{"formula": "Ba4MnO6", "sg": "I4/mmm, #139", "xc": "HSE", "calculated lowest direct bandgap [eV]": 1.58}
{"formula": "ordered Rb0.5K0.5F", "sg": "P6_3/mmc, #194", "xc": "DD-r2SCANH with spin-orbit coupling", "excess of the smallest direct bandgap over the fundamental bandgap at the DD-r2SCANH level [eV]": 0.00}